1. MoSiN₂ (#156): GGA-PBEsol lowest ω_opt(Γ) (< 0 if imaginary) 193.3 cm-1
2. Na₂Pt₂P₂S₇O (#8): r²SCAN mass density 3.806 g/cm^3, average nearest-neighbor distance ⟨d_NN⟩ 2.150 Å, a-axis length 10.28 Å, cell parameter along the b axis 10.31 Å, c-axis length 7.753 Å, conventional unit cell angle β 128.3 deg
3. HfSeH₂ (#160), with the lattice vectors of HfSH₂: HSE computed E_gap 1.02 eV
4. Sc2GeSe (R-3m): MACE-MPA-0 (machine-learned potential) lowest ω_opt(Γ) (< 0 if imaginary) 132.5 cm-1